Calculated properties

ThCr2Si2-type Pd2LaAs2
functional: r²SCAN
orbital-resolved DOS at EF for La 5d (eV⁻¹ per La atom): 0.31
orbital-resolved DOS at EF for La 4f (eV⁻¹ per La atom): 0.097
orbital-resolved DOS at EF for Pd 4d (eV⁻¹ per Pd atom): 0.22
orbital-resolved DOS at EF for As 4s (eV⁻¹ per As atom): 0.031
orbital-resolved DOS at EF for As 4p (eV⁻¹ per As atom): 0.25

Al3Ag2Ca2 (space group C2/m)
functional: r²SCAN
orbital-resolved DOS at EF for Ca 3d (eV⁻¹ per Ca atom): 0.45
orbital-resolved DOS at EF for Ag 4d (eV⁻¹ per Ag atom): 0.054
orbital-resolved DOS at EF for Al 3p (eV⁻¹ per Al atom): 0.45